{"formula": "MgMnFeS3", "sg": "Pnma", "xc": "r2SCAN+rVV10", "cell volume per atom [A^3/atom]": 17.4}
{"formula": "Mo3Mn2C", "sg": "P4132", "xc": "DFT-r2SCAN", "mass per unit volume [g/cm^3]": 8.50, "energy above the convex hull of competing phases [meV per atom]": 40, "cohesive energy per atom [eV per atom]": 5.19, "DOS(EF) [per eV per atom]": 0.61}
{"formula": "Ge2S4F", "sg": "Cmcm", "xc": "r2SCAN+rVV10", "magnetization M [Bohr magnetons per atom]": 0.00}
{"formula": "Ge2SiO6", "sg": "C2", "xc": "DFT-HSE06", "E_form [eV per atom]": -2.09}